{"formula": "gaseous RuCp", "case": "name: (cyclopentadienyl)ruthenium", "xc": "PBE0-D3(BJ)//ωB97X-D3(BJ)", "remark": "not checked against measurements", "adiabatic IE [eV]": 5.73, "VEA [eV]": 0.47}
{"formula": "oxidation in water of the germanium–hydrogen bond of Ge(GeH3)2F-H, a cluster representing germanium, by H2O2", "case": "with 3 extra water molecules treated explicitly, 1 mol L⁻¹ etchant, oxidation via a multistep mechanism", "xc": "ωB97M-V/C-PCM//B3LYP-D4", "remark": "this method missed its lab check; probably too high, as this functional overestimates saddles with a long O-O bond", "G_rel of TS2 (H–O formation, Ge–H and O–O scission, 25 °C, zero at isolated reactants) [kJ/mol]": 153.2}